HSE06 on r2SCAN geometries gives an O atom (bonded to 1 Ga and 2 Zn; 2.97 Å from the defect) at an O vacancy (charge 0; the missing O was bonded to 2 Ga and 1 Zn; nearest metals Zn at 1.6 Å, Ga at 1.8 Å, Ga at 1.8 Å, Zn at 3.2 Å and In at 3.4 Å) in amorphous InGaZnO4 (cooled at 270 K/ps) (remark: such values missed their lab check; a learned potential made the glass) a nuclear quadrupole coupling constant C_Q of ¹⁷O of 5.41 MHz.